Simulation summary

At the HSE06 level, Sc substituting for Hf paired with Ta substituting for Hf in ferroelectric orthorhombic HfO2 (charge +1, spin 1/2, about C1 symmetry, nucleus: O with 3 Hf at 2.04 to 2.15 Å, 2.75 Å from the atom with the most spin) (remark: the electron may be partly the host's own) shows a principal ¹⁷O hyperfine value (smallest in size) of -0.39 MHz, a principal ¹⁷O hyperfine value (middle in size) of -0.49 MHz, a principal ¹⁷O hyperfine value (largest in size) of -14.4 MHz and a core-polarization part of the isotropic ¹⁷O hyperfine coupling of 3.65 MHz.

At the HSE06 level, N substituting for O paired with a Cu interstitial defect in corundum (Al2O3) (charge -1, spin 1/2, about C1 symmetry, nucleus: O with 3 Al at 1.82 to 1.88 Å and 1 Cu at 2.01 Å, 2.53 Å from the atom with the most spin) (remark: this charge is never the stable one) shows a principal ¹⁷O hyperfine value (smallest in size) of -149 MHz, a principal ¹⁷O hyperfine value (middle in size) of -149 MHz, a principal ¹⁷O hyperfine value (largest in size) of -205 MHz and a core-polarization part of the isotropic ¹⁷O hyperfine coupling of 13.0 MHz.

At the HSE06 level, Au on Zr's site in monoclinic ZrO2 (P21/c) (charge -2, spin 1/2, about C1 symmetry, nucleus: O with 2 Zr at 2.00 to 2.09 Å and 1 Au at 2.08 Å, 2.08 Å from the atom with the most spin) shows a principal ¹⁷O hyperfine value (smallest in size) of -54.4 MHz, a principal ¹⁷O hyperfine value (middle in size) of -55.1 MHz, a principal ¹⁷O hyperfine value (largest in size) of -108 MHz and a core-polarization part of the isotropic ¹⁷O hyperfine coupling of 14.3 MHz.

According to HSE06, Cl on O's site next to Mg on Ga's site in beta-Ga2O3 (C2/m) (charge +1, spin 1/2, on the O site with 3 Ga at a mean 1.91 Å and the Ga site with 6 O at a mean 2.00 Å, about C1 symmetry, nucleus: O with 3 Ga at 1.84 to 1.95 Å, 3.08 Å from the atom with the most spin) has a principal ¹⁷O hyperfine value (smallest in size) of 0.24 MHz, a principal ¹⁷O hyperfine value (middle in size) of 0.34 MHz, a principal ¹⁷O hyperfine value (largest in size) of -10.4 MHz and a core-polarization part of the isotropic ¹⁷O hyperfine coupling of 2.77 MHz.